the gas-phase dissociation Mo(NtBu)Me⁺ → MoMe + NtBu⁺ (rearranged) was studied in ωB97M-V//ωB97X-D3(BJ) (remark: not checked against measurements), where its ΔE_diss(0 K) equals 3.74 eV.
An O atom (bonded to 1 In, 1 Ga and 2 Zn; 3.13 Å from the defect) at an O vacancy holding one H (charge +1; as H on metal; the missing O was bonded to 1 In and 2 Zn; nearest metals Zn at 1.8 Å, In at 2.2 Å, Zn at 2.3 Å, In at 2.8 Å and Ga at 3.1 Å) in amorphous InGaZnO4 (cooled at 270 K/ps) was studied in HSE06 on r2SCAN geometries (remark: such values missed their lab check; a learned potential made the glass; includes a lasting rearrangement of the glass), where its oxygen-17 quadrupolar coupling C_Q equals 4.03 MHz.
Within B2GP-PLYP-D3(BJ)//ωB97X-D3(BJ), the gas-phase dissociative electron attachment e⁻ + GeCl4(NHMe2) → GeCl4⁻ + HNMe2 (remark: not checked against measurements) is found to have a minimum energy thermochemically required for the reaction at 0 K of -1.49 eV.
Within r2SCAN ΔSCF, an In atom (neighbours O at 2.13, 2.16, 2.17, 2.17 and 2.64 Å; H at 1.80 Å; nearest metal In at 3.22 Å; 1.8 Å from the defect) at interstitial H (charge -1; as H on metal; nearest metals In at 1.8 Å, In at 1.8 Å, In at 3.2 Å, In at 3.3 Å and In at 3.5 Å) in amorphous phase of In-Ga-Zn-O with 10:1:1 cation stoichiometry (remark: not checked against measurements; a learned potential made the glass; usually not the lowest form at this charge; includes a lasting rearrangement of the glass; without the cell's charged background, about 0.2 eV higher per unit of positive charge) is found to have an indium 3d core-level binding energy minus its mean value in the film without defects of 0.00 eV.
the gas-phase reaction Ca(NH2)2 → Ca(NH2) + NH2 was studied in ωB97M-V//PBE0-D3(BJ) (remark: not checked against measurements), where its bond dissociation enthalpy at 298 K equals 329.1 kJ mol⁻¹, its ΔGr at 298 K and 1 bar equals 291 kJ mol⁻¹, its ΔGr at 500 K and 1 bar equals 263 kJ mol⁻¹ and its ΔGr at 700 K and 1 bar equals 237 kJ mol⁻¹.
CH3I adsorbed on α-cristobalite SiO2(101) with 4.9 single silanols per nm² (coverage 0.61 per nm², intact) was studied in r2SCAN+rVV10, where its Q_Bader(adsorbate), net equals 0.04 e and its E_vac(after adsorption) − E_vac(before adsorption) equals -0.13 eV.
Within one-shot HSE06 on r2SCAN+rVV10 orbitals and geometries, an isolated slab with 7 metal-atom layers built from bulk ferroelectric Pca21 HfO2 in the (101) orientation (c as the polar axis, unpassivated) (remark: not checked against measurements) is found to have an E(parent bulk) − E(monoclinic P21/c bulk) of 71.9 meV per cation.
A Si atom (bonded to 3 H and N, and to Si and Ti of the surface) of intact adsorbed trisilylamine on bare (001) surface of C54-TiSi2 (adsorption density 0.64 nm⁻²) was studied in RPBE ΔSCF on r2SCAN+rVV10 geometries (remark: not checked against measurements; the thin slab distorts; the surface is metastable, as it has a lower form; at best metastable, as a reacted form is lower; a bond of the surface opens), where its Si 2p3/2 binding energy plus the adsorbate-free surface's work function, minus the 2p3/2 binding energy of Si bonded to 3 H and N in gaseous SiH3(NSi2H6) equals -2.84 eV.
The reaction O-H* + MoOCl4 → O-MoOCl3* + HCl on hydroxylated m-ZrO2(-111) slab carrying 4.5 bridging OH per nm² (10 Pa gas pressure, 1.33 nm² cell) was studied in transition-state theory on HSE06-D3(BJ)//r2SCAN+rVV10 (remark: r2SCAN+rVV10 missed its lab check on sticking probabilities; a lower path may exist), where its log10 γ (γ = reaction probability per collision) at 250 °C equals 0.0.
Within optB88-vdW//rev-vdW-DF2, CH2CH(ads) → C2H2(ads) + H(ads) on Si-terminated NbSi2(10-12) (remark: not checked against measurements) is found to have a surface reaction energy ΔE, each adsorbate in its own cell of -0.12 eV.
the gas-phase dissociation ZnH(NEtMe) → Zn(NEtMe) + H was studied in B2GP-PLYP-D3(BJ)//ωB97X-D3(BJ) (remark: not checked against measurements), where its BDE(0 K) equals 3.41 eV.
interstitial H in amorphous In-Zn oxide (In:Zn = 5:1) (174-atom sample no. 1) was studied in DFT-r2SCAN (remark: a learned potential made the glass; not checked against measurements; the RPA puts such levels lower in energy; the trap may ionise in a larger cell), where its EC − ε(+1/-1) with each charge state at its lowest-energy site equals -0.97 eV.